[r²SCAN+rVV10] Co3Si7 in Im-3m: calculated widest gap near the Fermi level = 0.280 eV, calculated gap between filled and empty levels = 0.280 eV
[LAK] Ta2O5 in Pbam, neutral O vacancy (site 1 of 3), 28-atom cell: calculated widest gap near the Fermi level = 2.720 eV, calculated gap between filled and empty levels = 0.759 eV; vs experiment: Ta2O5 (phase not stated): band gap = 4.0 eV (n-type)